{"compound": "monoclinic Cu2CdSnS3Se", "space_group": "No. 8", "system": "Cm-type order, 67% pairs of dissimilar atoms", "method": "r2SCAN", "V/N [A^3/atom]": 22.0}